[r2SCAN+U] Co(VO)2(PO4)2 (10-1) surface in P2_1/c, #14, outermost layer V, subsurface 2 O: μ_loc (topmost V atoms) = 0.66 μB, μ_loc (topmost Co atoms) = 2.51 μB
[r²SCAN] PdAgAu2 (001) surface in P4/mmm, #123, outermost layer PdAg, subsurface 2 Au and, on the other side, outermost layer 2 Au, subsurface PdAg: mean specific surface energy = 1.26 J/m^2, mean surface stress (fxx + fyy)/2 (tension positive) = 1.9 N/m
[r²SCAN] Sc2Ni2Sn (110) surface in P4/mbm, #127, outermost layer a half-occupied layer of Sc, subsurface 2 Sn and, on the other side, outermost layer a half-occupied layer of Sc, subsurface Ni: mean specific surface energy = 1.60 J/m^2, mean surface stress (fxx + fyy)/2 (tension positive) = 1.2 N/m
[r2SCAN+rVV10 with HSE06 band edges] PtP2S6 in C2, #5, As_{S} defect, 4c position, (x, y, z) = (0.24, 0.16, 0.24), growth chemical potentials minimizing the defect's E_form: defect formation energy with EF halfway between the VBM and CBM = 1.49 eV
[r2SCAN+rVV10] pyrite-type magnesium ditelluride (110) surface, outermost layer Te, subsurface Mg2Te2: surface energy per unit area = 0.6 J/m^2
[HSE] In2O3 in Ia-3, Be migration by the interstitial mechanism, bixbyite, charge +2: energy barrier for three-dimensional migration = 1.81 eV
[r2SCAN with HSE06 band edges] potassium triniobate (KNb3O8) in Cmcm, #63, Ba_{K} defect (remark: further charges may be stable): unpaired-electron count n_unp at a net charge of +1 = 0.00, unpaired-electron count n_unp at a net charge of 0 = 1
[r²SCAN] CoNiSi4 in P4/mmm, dilute Sr solute (remark: it replaces Si; with a chemical potential of -0.32 eV for the replaced atom): enthalpy of solution from the pure element = 4.54 eV
[r2SCAN with HSE06 band edges] ceria (CeO2) in Fm-3m, #225, Al_{i} defect, in the growth limit that most favours this defect (remark: further charges may be stable): defect formation energy with EF halfway between the VBM and CBM = 0.75 eV
[r2SCAN with HSE06 band edges] bismuth titanate (Bi4Ti3O12) in Pc, #7, Bi_{Ti} defect, position 2a, x/a = 0.83, y/b = 0.25, z/c = 0.49: full width at half maximum of the emission band at 300 K for electron capture at charge +1 = 0.66 eV
[r²SCAN] Sm2Co5Ga2 (01-12) surface in R-3m, #166, outermost layer Ga, subsurface 2 Co and, on the other side, outermost layer Sm, subsurface 2 Co: mean specific surface energy = 1.53 J/m^2, mean surface stress (fxx + fyy)/2 (tension positive) = 1.6 N/m
[r²SCAN] FeGe2 in C2/m, (001) surface, ending in Ge over Fe: surface energy per unit area = 1.2 J/m^2
[HSE] LiPrO2 (102) surface in P2_1/c, #14, outermost layer PrO, subsurface O, from the bulk band edges (remark: 4f levels left out): VBM depth below vacuum = 5.0 eV
[r²SCAN] silver orthovanadate (Ag3VO4) in C2/c, #15: dNN(V–O) = 1.72 Å, dNN(Ag–O) = 2.16 Å
[r²SCAN] Zr4N5 (31-2) surface in C2/m, #12, outermost layer N, subsurface Zr4N3: direction-averaged surface stress (tensile positive) = 2.7 N/m
[r2SCAN with HSE06 band edges] YAG (YAG), O_{i} defect (remark: further charges may be stable): spectral width of the emission at T = 300 K (h⁺ capture, initial q = -2) = 0.72 eV
[r²SCAN] CrRhAs (11-21) surface in P-62m, #189, outermost layer 2 As, subsurface 2 Cr: electron work function = 4.6 eV
[r²SCAN] Sr2ZrSnO6 (210) surface in Fm-3m, #225, outermost layer a half-occupied layer of Sr2O2, subsurface ZrSnO4: displacement of surface oxygen atoms away from the middle of the slab = -0.30 Å, displacement of surface strontium atoms away from the middle of the slab = -0.30 Å
[DD-RSH-CAM] AgCu2TaSe4 in P-42m, #111, Mg_{Cu} defect (remark: further charges may be stable): trap level Et − Ev (+/0) = 1.99 eV, trap depth Ec − Et (+/0) = 0.82 eV
[r²SCAN] Sc4Pt5In (001) surface in P4/mmm, #123, outermost layer a half-occupied layer of In, subsurface Pt: direction-averaged surface stress (tensile positive) = 1.0 N/m
[r²SCAN] V0.25Fe0.75 in Im-3m, #229, randomly mixed alloy: mean atomic volume = 12 A^3/atom
[r²SCAN] Sr2(O2)F2 (110) surface in C2/m, #12, outermost layer SrF, subsurface O: displacement of surface strontium atoms away from the middle of the slab = -0.14 Å, displacement of surface fluorine atoms away from the middle of the slab = 0.64 Å
[r²SCAN] GeSi7 (100) surface in P-43m, #215, outermost layer GeSi, subsurface 2 Si, from the bulk band edges: EA = 4.4 eV
[HSE] PbAl2O4 in Ama2, (120) surface, ending in half a plane of O over O and Al, from the bulk band edges: VBM depth below vacuum = 7.5 eV